With rev-vdW-DF2, we obtain for the band of the O-C stretch of CH3 bonded to O (the lower in wavenumber of 2 such; one mode per cell) at the reacting site after the step O-Hf(OMe)3* + H2O → O-Hf(OH)(OMe)2* + MeOH (earlier: Hf(OMe)4 monomer binds at O-H and loses OMe as MeOH) on low-cristobalite SiO₂(101) (single-silanol coverage: 4.9 nm⁻²) (cell area 1.6 nm²) (remark: such values missed their lab check in r2SCAN+rVV10; the product may have lower forms) a harmonic frequency ω of 1072 1/cm.